DFT results

1. Ru at the Σ9 (114)[1-10] symmetric tilt grain boundary in fcc Ir, 0.8 solute atoms per nm²: PBEsol (remark: the same calculation in r2SCAN missed its lab check; a lower structure may exist; the solute's site lies off the boundary plane) solute segregation energy from its most stable site in bulk Ir to the most favourable segregation site (negative for exothermic segregation) 0.00 eV